Calculated properties

## ordered Sn0.5Si0.5F3 (Fm-3m)
r2SCAN results
distance to the next valence band: 1.73 eV

## Ba3Au4In4 (Immm)
r2SCAN results
states at Fermi level with spin-orbit coupling: 0.40 per eV per atom

## LiY5S8 (I-4)
r2SCAN results
formation energy: -2.3 eV/atom

## CaLaCu10 (Pmmm)
r2SCAN results
reflectance (450 nm): 50 %
reflectance (550 nm): 58 %
reflectance (633 nm): 64 %
reflectance (650 nm): 67 %